Calculated properties

Crystal; Symmetry; Functional; Excess of the RPA's formation energy over the functional's [eV per atom]
Sc4FeAl3; Im-3m; derived from VASP (r2SCAN) and from the RPA on formation and cohesion (on r2SCAN's orbitals); -0.021
rhombohedral V7Ti; R-3m, no. 166; derived from our DFT code (PBEsol) and from the RPA on formation and cohesion (on r2SCAN's orbitals); 0.011